DFT results

GGA-PBEsol run on LiBiCr₄O₈ [Imm2] finished: formation energy = -1.86 eV/atom
rSCAN run on VSnS₄ [Cmmm] finished: net magnetic moment = 0.18 μB/atom
GGA-PBEsol run on CdAg2Sn [Fm-3m] finished: volume = 19.6 Å³/atom
GGA-PBE run on Pt₃SSe₃Te₂ [P3m1], +1% equibiaxial strain in (0001) finished: computed band gap = 0.00 eV
GGA-PBEsol run on WCoAl₂ [P4/mmm] finished: density = 9.354 g/cm³, mean distance to the nearest neighbour = 2.506 Å, lattice constant a = 2.739 Å, lattice constant c = 7.024 Å, mean distance from the W site to its 8 nearest neighbours = 2.778 Å
PBE+U run on V3MnP4O16 [Pm] finished: net magnetic moment = 0.42 μB/atom
PET-OMat-S (machine-learned potential) run on RuNiAl₂ [P4/mmm], [100] axis strained uniaxially by -1.5% finished: lowest optical phonon at the zone centre (negative if imaginary) = 163.0 cm⁻¹
SevenNet-l3i5 (machine-learned potential) run on IrCoNiSi₆ [I4mm] finished: bulk modulus = 167 GPa
r2SCAN+rVV10 run on Sn₂SiC [P-6m2] finished: formation energy = 1.40 eV/atom
GGA-PBEsol run on ordered Mg₀.₅Hg₀.₅Br₂, 2D slab finished: computed band gap = 2.08 eV
MACE-MPA-0 (machine-learned potential) run on LaCeCu₂Sn₂ [P-3m1], +1.5% equibiaxial strain in (11-20) finished: volume = 24.9 Å³/atom
AM05 run on Ti₃N₂O₃ [Cmc2₁] finished: computed smallest direct gap = 1.769 eV
PBE+D3(BJ) run on SeS₂ [C2], under 1 GPa pressure finished: longest distance from Se to its first shell of neighbours = 2.428 Å, change in volume = -6.138 %
GGA-PBEsol run on TiSnTaSe6, sheet, on the lattice of TiSnTaS6 finished: work function = 4.95 eV
GGA-PBE run on Y5Rh11Co4C4 [P4/mmm] finished: lattice constant a = 4.047 Å, lattice constant c = 20.81 Å
GFN1-xTB (tight binding) run on ordered Hf₀.₂₅Ti₀.₇₅O₂ [Cm], under 5 GPa pressure finished: volume = 10.8 Å³/atom